- K2SeS2 (P21): HSE calculated E_gap 2.06 eV
- TlLiSO4 (P6_3): HSE calculated E_gap 6.04 eV
- AlLuO3 (P6_3cm): HSE calculated E_gap 5.59 eV
- Hf2TaWTe2 (P4mm): GGA-PBE calculated E_gap 0.00 eV
- HfAg2Tl2Se4 (C2/m): r²SCAN+rVV10 calculated E_gap 0.67 eV
- SnFeMn3Sb (Pmm2): r²SCAN calculated E_gap 0.00 eV
- Fr2TlLuCl6 (Fm-3m): HSEsol calculated E_gap 5.08 eV
- InNi2Dy4Ge4 (C2/m): GGA-PBE (remark: 4f levels left out) calculated E_gap 0.00 eV
- AlNaCs2F6 (Fm-3m): r²SCAN0 calculated E_gap 10.63 eV
- CsLaSe2 (R-3m): HSE calculated E_gap 2.90 eV
- GaScLa2O6 (R-3): HSE calculated E_gap 6.28 eV
- IrZnBa2O6 (Fm-3m): r²SCAN calculated E_gap 0.66 eV
- Li2TiSe2 (P-3m1): HSE calculated E_gap 2.08 eV
- Mg3As2Cl12 (P3): HSE calculated E_gap 5.10 eV
- NbSeI3 (P2/c): HSE calculated E_gap 1.53 eV
- CuCeCsS3 (Cmcm): HSE calculated E_gap 1.81 eV
- FeTi6Sb (P4_2/mnm): r²SCAN calculated E_gap 0.00 eV
- NaNdO2 (I41/amd): r²SCAN (remark: 4f levels left out) calculated E_gap 4.08 eV
- InAlPoTe4 (I-4): HSE06 with spin-orbit coupling calculated E_gap 1.54 eV
- NaBeH3 (P21): r²SCAN calculated E_gap 5.38 eV
- ZnNd (Pm-3m): r²SCAN (remark: 4f levels left out) calculated E_gap 0.00 eV
- In2Ba3P4 (C2/c): HSE calculated E_gap 1.84 eV
- PbTl3F5 (I4): HSE calculated E_gap 2.36 eV
- SnCdLu2O6 (Cm): r²SCANh calculated E_gap 3.47 eV